First-principles data

Within r2SCAN, monoclinic Ag2Cu4In3PdSn2 (Pm, monoclinic) (remark: doubtful: a label or description may not fit the structure that was computed) is found to have an energy of mixing from Cu4Ag3In3Sn2 and Cu4Pd3In3Sn2 in the R3m structure of -1.275 meV/atom.